Computed values

Q: What does DFT (LDA) give for a neutral P vacancy (next to 3 Al and 1 In) in trigonal In₂AlPAs₂ [#156] (48-atom cell, from the pure elements) (remark: doubtful: it includes the strain energy of another functional's geometry)?
A: The formation energy is 3.22 eV.

Q: What does HSE06+D3 give for a 2D form of rhombohedral Cu₂SnCl₆ [#148] (2 layers)?
A: The electron affinity is 4.59 eV.